First-principles data

α-cristobalite SiO2(101) with 4.9 single silanols per nm², reaction O-SiMe3* + SiH2(NEt2)2 → O-SiH2(NEt2)* + SiMe3(NEt2) (inhibitor's displacement; following O-H* + SiMe3(NMe2) → O-SiMe3* + HNMe2; the grafted Si is bonded to one O of the surface), 1.63 nm² cell / rev-vdW-DF2//r²SCAN+rVV10 (remark: not checked against measurements; a higher saddle may lie on the way) / E_a from the adsorbed state: 2.33 eV / E_TS relative to separated reactants: 1.41 eV / reverse reaction barrier relative to the adsorbed product state: 1.97 eV / overall energy barrier including desorption (largest rise from any state to a later one): 2.33 eV
dissociation of adsorbed SiClN(CH₃)₂ into adsorbed N(CH₃)₂ and SiCl on Si-terminated hexagonal MoSi₂(101̄1) / RPBE//rev-vdW-DF2 (remark: the surface itself rearranges) / reaction barrier measured from the adsorbed reactant: 0.35 eV